Computed values

Mo2SnPbO8 (P21); HSE06; volume 17.8 Å³/atom
Sr3Ca3GeO8 (C2/m), (001)-plane biaxial strain: +3%; PET-OMat-S+D3(BJ) (machine-learned potential); volume 16.1 Å³/atom